compound & symmetry & system & experiment & theory & remark & result \\
\hline
K$_{2}$PtC$_{2}$ & #164 & biaxial ε$_{∥}$ = +4.5%, (11-20) plane & - & optB88-vdW & - & lowest optical phonon at the zone centre (negative if imaginary) 56.98 cm⁻¹ \\
ordered Hf$_{0.5}$Ti$_{0.5}$Si$_{0.5}$Ge$_{0.5}$ & #25 & - & - & PET-OMAD-S (machine-learned potential) & - & lowest optical phonon at the zone centre (negative if imaginary) 18.35 cm⁻¹ \\
Sn$_{2}$GaNbO$_{6}$ & #123 & - & - & mBJ & doubtful & hole mass (harmonic mean over directions) 0.493 m_e \\
Sc2InGaO6 & R3 & - & - & MACE-MPA-0 (machine-learned potential) & - & shear modulus (Hill average) 71.56 GPa; Young's modulus (Hill average) 187.8 GPa; elastic constant C11 287.1 GPa; elastic constant C12 141.1 GPa; elastic constant C13 102.8 GPa; elastic constant C33 246.1 GPa \\
Li$_{5}$AgCl$_{6}$ & #12 & - & - & HSE06@PBE & - & calculated band gap 5.37 eV \\
w-AlN & - & - & - & BLYP & - & mean electron effective mass 0.30 electron masses \\
TeMoO6 & Pmm2 & - & - & PET-MAD-S 1.6 (machine-learned potential) & - & volume 13.7 Å³ per atom \\
GeSc$_{2}$SeTe$_{3}$ & - & 2D slab & - & PBE & - & mean distance to the nearest neighbour 2.823 Å; height between the outermost atoms 10.69 Å; lattice constant a 4.019 Å; mean distance from the Sc site to its 6 nearest neighbours 2.858 Å \\
AlInO3 & R3c & -1.5% uniaxial strain along [11-20] & - & HSE06@PBE & - & calculated band gap 4.30 eV \\
ScAl$_{2}$BN$_{4}$ & #156 & - & - & r2SCAN+SOC & - & formation energy -1.23 eV per atom \\
TiSi5C6 & P3m1 & - & - & PBEsol & doubtful: it includes the strain energy of another functional's geometry & formation energy -0.20 eV per atom \\
ordered WTiSi$_{1.5}$Ge$_{0.5}$ & #6 & - & - & PBE & - & calculated band gap 0.00 eV \\
PtSSe & #186 & - & - & PBE+D3(BJ) & - & volume 18.7 Å³ per atom \\
Sc$_{5}$AlN$_{6}$ & #10 & under uniaxial strain of -3% in the [001] direction, other dimensions fixed & - & PBEsol & - & mean distance to the nearest neighbour 2.163 Å; shortest distance from N to its first shell of neighbours 2.116 Å; longest distance from N to its first shell of neighbours 2.233 Å \\
Ag2CdSn & P3m1 & - & - & PBE & - & density of states within about 0.2 eV of the Fermi level 0.350 states/eV per atom; mean Fermi velocity 8.900 10⁵ m/s \\
Co$_{2}$RuO$_{4}$ & #74 & under uniaxial strain of +2% in the [010] direction & - & PBE & - & density of states within about 0.4 eV of the Fermi level 0.552 states/eV per atom; spin polarisation near the Fermi level -12.93 %; largest spin moment on one atom 2.149 μB; energy relative to the unstrained cell 2.515 meV/atom; uniaxial stress, positive in tension 4.010 GPa \\
SnGe3Te4 & Pm & - & - & rev-vdW-DF2 & - & shortest distance from Te to its first shell of neighbours 2.765 Å; longest distance from Te to its first shell of neighbours 3.308 Å \\
h-BN & P63/mmc & -1.5% biaxial strain in the (0001) plane & unstrained BN (graphite-like, P63/mmc): density = 2.25 g/cm³ (crystal specific gravity); unstrained BN (hexagonal (h-BN), P63/mmc): a = 2.504, c = 6.666 Å & rev-vdW-DF2 & - & lattice constant a 2.475 Å; lattice constant c 6.548 Å; density 2.373 g/cm³; mean distance to the nearest neighbour 1.429 Å; shortest distance from B to its first shell of neighbours 1.429 Å; longest distance from B to its first shell of neighbours 1.429 Å \\
AlB2-type ZrB$_{2}$ & #191 & - & - & PW91 & - & density of states within about 0.2 eV of the Fermi level 0.104 states/eV per atom \\
CoAg & #123 & - & - & WC & - & net magnetic moment 0.88 μB per atom \\
Ga$_{5}$AlN$_{6}$ & #146 & - & - & MACE-MPA-0 (machine-learned potential) & - & elastic constant C44 84.76 GPa; Poisson's ratio (Hill average) 0.234; Vickers hardness (empirical estimate) 15.50 GPa; longitudinal speed of sound in a polycrystal 7.315 km/s; transverse speed of sound in a polycrystal 4.312 km/s; elastic Debye temperature 629.8 K \\
Ga$_{2}$BP$_{3}$ & #44 & (001)-plane biaxial strain: +3%, cell clamped out of plane & - & PBEsol & - & hole mass (harmonic mean over directions) 0.226 m_e; energy relative to the unstrained cell 21.21 meV/atom; mean in-plane stress, positive in tension 6.297 GPa \\
Ag2Cu2OS & Cmm2 & -1% uniaxial strain along [100] & - & B3LYP & - & calculated band gap 2.24 eV \\
ordered Mg$_{0.5}$Zn$_{0.5}$O & #160 & biaxial ε$_{∥}$ = -2.25%, (10-10) plane & - & PBEsol+D3(BJ) & doubtful & hole mass (harmonic mean over directions) 0.717 m_e \\